Simulation summary

At the AFQMC on the volume (with the RPA's size correction and r2SCAN's curve) level, SrCaS2 [I4_1/amd, no. 141] shows a volume by AFQMC of 25.08 Å³ per atom and a bulk modulus by AFQMC of 60 GPa. At the r2SCAN meta-GGA level, Mn11Si9N20 [I-4, no. 82] shows a largest atomic moment of 3.78 μB, a magnetisation of 0.08 T, a size of the spin polarisation at Fermi level of 100 % and a lead of parallel spins over the best other order of -347 meV per magnetic atom. At the r2SCAN meta-GGA level, CaPt3O6 [Cmmm, no. 65] shows a density of 10.08 g/cm³, an energy above competing phases of -37 meV/atom and a cohesive energy of 4.86 eV/atom. According to r2SCAN meta-GGA, Fe3InO6 [Pc] has a formation energy of -1.7 eV/atom.